Calculated properties

[r2SCAN] 3C-SiC (F-43m, no. 216), fluorine substitutional on carbon (FC), M_tot = 1 μ_B at q = +2, M_tot = 0 μ_B at q = +1 (remark: one vibration describes it poorly; such values missed their lab check): Huang-Rhys parameter for charge state +2, from the relaxed geometry of charge state +1 = 33, effective mode energy in charge state +2, one-dimensional +2/+1 configuration coordinate = 27 meV, Huang-Rhys parameter for charge state +1, from the relaxed geometry of charge state +2 = 8.3, effective mode energy in charge state +1, one-dimensional +2/+1 configuration coordinate = 33 meV
[HSE06] GaN, phosphorus–calcium complex (PN–CaGa), total magnetic moment 0 μB for q = +1 and 1 μB for q = 0, metastable configuration at q = 0 (remark: a lower electronic state was found; one vibration describes it poorly; such values missed their lab check): Huang-Rhys parameter for charge state +1, from the relaxed geometry of charge state 0 = 34, effective mode energy in charge state +1, one-dimensional +1/0 configuration coordinate = 47 meV, Huang-Rhys parameter for charge state 0, from the relaxed geometry of charge state +1 = 66, effective mode energy in charge state 0, one-dimensional +1/0 configuration coordinate = 31 meV
[HISS] MgO, interstitial hydrogen atom (H_i), M_tot = 0 μ_B at q = +1, M_tot = 1 μ_B at q = 0 (remark: one charge is never the lowest (negative U); one vibration describes it poorly; such values missed their lab check): Huang-Rhys parameter for charge state +1, from the relaxed geometry of charge state 0 = 23, effective mode energy in charge state +1, one-dimensional +1/0 configuration coordinate = 222 meV, effective mode energy in charge state 0, one-dimensional +1/0 configuration coordinate = 67 meV, spectral width of the emission at T = 0 K (h⁺ capture, initial q = 0) = 0.68 eV
[HSE06] β-Ga2O3 (C2/m), S on O's site next to a vacancy of Ga, on the Ga site with 4 O neighbours at a mean 1.84 Å and the O site with 3 Ga neighbours at a mean 1.91 Å, net spin 0 μB at charge -1 and 1 μB at charge -2, in a metastable form at charge -1 (remark: the same atoms are lower as another defect; a lower electronic state was found; one charge is never the lowest (negative U); one vibration describes it poorly; from an extrapolated curve; such values missed their lab check): Huang-Rhys parameter for charge state -2, from the relaxed geometry of charge state -1 = 77
[HISS] low quartz (SiO2), hafnium–fluorine complex (HfSi–FO), total magnetic moment 1 μB for q = 0 and 0 μB for q = -1, metastable configuration at q = 0 (remark: one charge is never the lowest (negative U); it has rearranged away from the named sites; one vibration describes it poorly; such values missed their lab check): Huang-Rhys parameter for charge state 0, from the relaxed geometry of charge state -1 = 48, effective mode energy in charge state 0, one-dimensional 0/-1 configuration coordinate = 38 meV, Huang-Rhys parameter for charge state -1, from the relaxed geometry of charge state 0 = 150, effective mode energy in charge state -1, one-dimensional 0/-1 configuration coordinate = 20 meV, spectral width of the emission at T = 0 K (h⁺ capture, initial q = -1) = 0.54 eV
[r2SCAN] ZnO, carbon substitutional on oxygen (CO), total magnetic moment 0 μB for q = +6 and 1 μB for q = +5, metastable configuration at q = +6 (remark: one charge is never the lowest (negative U); an unsure charge correction; one vibration describes it poorly; one charge would lose its carrier to a band; from an extrapolated curve; such values missed their lab check): Huang-Rhys parameter for charge state +5, from the relaxed geometry of charge state +6 = 61
[r2SCAN] HfO2 (Pca21), N on O's site, on the O site with 4 Hf neighbours at a mean 2.18 Å, net spin 0 μB at charge +7 and 1 μB at charge +6 (remark: it has rearranged away from the named sites; one charge is never the lowest (negative U); an unsure charge correction; one vibration describes it poorly; a lower structure may be missing; from an extrapolated curve; such values missed their lab check): Huang-Rhys parameter for charge state +7, from the relaxed geometry of charge state +6 = 42, Huang-Rhys parameter for charge state +6, from the relaxed geometry of charge state +7 = 180
[r2SCAN] zinc-blende GaAs (F-43m), B on Ga's site next to a vacancy of As, net spin 1 μB at charge 0 and 0 μB at charge -1, in a metastable form at charge 0 (remark: the same atoms are lower as another defect; a lower electronic state was found; the pair isn't bound at some charges; one vibration describes it poorly; such values missed their lab check): Huang-Rhys parameter for charge state 0, from the relaxed geometry of charge state -1 = 40, effective mode energy in charge state 0, one-dimensional 0/-1 configuration coordinate = 8 meV, Huang-Rhys parameter for charge state -1, from the relaxed geometry of charge state 0 = 34, effective mode energy in charge state -1, one-dimensional 0/-1 configuration coordinate = 13 meV, spectral width of the emission at T = 0 K (h⁺ capture, initial q = -1) = 0.11 eV
[DD-r²SCAN] A-type La2O3, tin substitutional on lanthanum (SnLa), total magnetic moment 0 μB for q = +1 and 1 μB for q = 0, metastable configuration at q = 0 (remark: one charge is never the lowest (negative U); one vibration describes it poorly; such values missed their lab check): Huang-Rhys parameter for charge state +1, from the relaxed geometry of charge state 0 = 66, effective mode energy in charge state +1, one-dimensional +1/0 configuration coordinate = 33 meV, effective mode energy in charge state 0, one-dimensional +1/0 configuration coordinate = 23 meV
[DD-r²SCAN] cubic Y2O3 (Ia-3), Ge on Y's site, on the Y site with 6 O neighbours at a mean 2.28 Å, net spin 0 μB at charge +1 and 1 μB at charge 0 (remark: one charge is never the lowest (negative U); one vibration describes it poorly; from an extrapolated curve; such values missed their lab check): Huang-Rhys parameter for charge state 0, from the relaxed geometry of charge state +1 = 70
[r2SCAN] zircon (ZrSiO4), silicon vacancy (VSi), total magnetic moment 0 μB for q = -2 and 1 μB for q = -3, metastable configuration at q = -2 (remark: one charge is never the lowest (negative U); a lower electronic state was found; one vibration describes it poorly; such values missed their lab check): Huang-Rhys parameter for charge state -2, from the relaxed geometry of charge state -3 = 25, effective mode energy in charge state -2, one-dimensional -2/-3 configuration coordinate = 39 meV, Huang-Rhys parameter for charge state -3, from the relaxed geometry of charge state -2 = 130, effective mode energy in charge state -3, one-dimensional -2/-3 configuration coordinate = 35 meV